Calculations on a Ga dangling bond with N_3 back-bonding and an added H, near the Si3N4/Al0.25Ga0.75N interface on the polar faces (in Al0.25Ga0.75N, 0.6 Å from the metal-polar Al0.25Ga0.75N(0001)/Si3N4 interface (no. 1)) with HSE06 (remark: one site in one model; shallow levels aren't counted; a lower structure may be missing; a form with H as a separate proton is probably lower) yield a stable charge across the gap of Al0.25Ga0.75N of 0.00 e.